DFT results

Task: estimate the r2SCAN+rVV10 result for a hexagonal MoP (10$\bar{1}$1)/tetragonal FeGa$_3$ (111) stack, fit 2 (remark: this method failed a lab check: work of separation).
Answer: work of separation 2.69 J/m²

Q: What does r2SCAN+rVV10 give for a cubic Sc$_2$O$_3$ (100)/B1 MgO (100) stack?
A: The work of separation is 0.729 J/m², the closest atomic contact across the interface is 1.91 angstrom and the interface dipole potential is 1.51 eV.

Q: What does r2SCAN+rVV10 give for Fm-3m Mg2Sn(110) on Fm-3m CaF2(110)?
A: The work of separation is 0.722 J/m², the closest atomic contact across the interface is 2.01 angstrom and the interface dipole potential is 3.15 eV.

Task: estimate the r2SCAN+rVV10 result for a cubic perovskite SrMnO$_3$ (110)/TiO$_2$ (100) [P4$_2$/mnm] stack.
Answer: work of separation 1.83 J/m², closest atomic contact across the interface 1.83 angstrom and interface dipole potential -1.04 eV

Task: estimate the r2SCAN+rVV10 result for a hexagonal VP (10$\bar{1}$0)/FeSi-type PdGa (100) stack.
Answer: work of separation 1.85 J/m², closest atomic contact across the interface 2.29 angstrom and work function difference (VP minus PdGa) 0.330 eV

Task: estimate the r2SCAN+rVV10 result for Cmcm ScGe2(010) on Cmce BaSiN2(010) (remark: this method failed a lab check: work of separation).
Answer: work of separation 0.781 J/m²

Q: What does r2SCAN+rVV10 give for Pnma Co2Si(100) on Pnma PbCl2(001) (remark: this method failed a lab check: work of separation)?
A: The work of separation is 1.15 J/m².

Task: estimate the r2SCAN+rVV10 result for a t-ZrO$_2$ (001)/rhombohedral NaN$_3$ (01$\bar{1}$2) stack.
Answer: work of separation 0.701 J/m², closest atomic contact across the interface 2.27 angstrom and interface dipole potential 1.77 eV